Calculated properties

Compound	Space group	Theory	Remark	Conduction-band effective mass [m_0]
Ca2KP2Rb	No. 99	HSE06	-	0.28
MgZnPtO4	Imma	PBEsol	-	0.47
InO3Y	No. 33	SCAN+rVV10	-	0.38
C2SiTi	No. 156	r2SCAN	doubtful	0.30
Li2O4SbTl	No. 121	LDA	-	0.94
Cd4Mg2STe5	No. 156	r2SCAN	-	0.14
Ca2S3Sn	No. 164	PBEsol	doubtful	0.32
AsHNa2	No. 107	LDA	-	0.14